Computed values

| Formula | Theory | Remark | Result |
|---|---|---|---|
| *CCHCHCCHO → *CCHCHCCO + *H over Rh(211) | r²SCAN+rVV10//rev-vdW-DF2 | the same calculation in rev-vdW-DF2 missed its lab check; the slab's lower magnetic state isn't used | forward activation barrier from the adsorbed reactant 0.80 eV |
| *BH<sub>2</sub>Cl → *BH<sub>2</sub> + *Cl over Mo(321) | optB88-vdW//rev-vdW-DF2 | the same calculation in rev-vdW-DF2 missed its lab check | forward activation barrier from the adsorbed reactant 0.04 eV; E<sub>TS</sub> − E(gas-phase reactant) -2.50 eV |
| decomposition of adsorbed Si(CH<sub>3</sub>)<sub>3</sub> to adsorbed Si(CH<sub>3</sub>)<sub>2</sub> and adsorbed CH<sub>3</sub> on the Ru(0001) surface | r²SCAN+rVV10//rev-vdW-DF2 | the same calculation in rev-vdW-DF2 missed its lab check | forward activation barrier from the adsorbed reactant 0.16 eV |
| Mo(PF<sub>3</sub>)<sub>5</sub>(ads) → Mo(PF<sub>3</sub>)<sub>4</sub>(ads) + PF<sub>3</sub>(ads) on Si-terminated t-MoSi<sub>2</sub>(112) | r²SCAN+rVV10//rev-vdW-DF2 | the same calculation in rev-vdW-DF2 missed its lab check | forward activation barrier from the adsorbed reactant 1.44 eV |